formula & space group & theory & result \\
\hline
silver chromium niobium sulfide Ag2Cr3NbS8 & No. 5 & r2SCAN meta-GGA & elastic tensor component C44 23.2 GPa; elastic tensor component C55 22.3 GPa; elastic tensor component C66 18.5 GPa; elastic tensor component C15 -7.3 GPa; elastic tensor component C25 5.0 GPa; elastic tensor component C35 0.5 GPa \\
FeSO3·3H2O & No. 14 & r2SCAN+U+rVV10 & elastic tensor component C11 54.8 GPa; elastic tensor component C12 23.5 GPa; elastic tensor component C13 29.8 GPa; elastic tensor component C22 68.3 GPa; elastic tensor component C23 32.1 GPa; elastic tensor component C33 62.0 GPa \\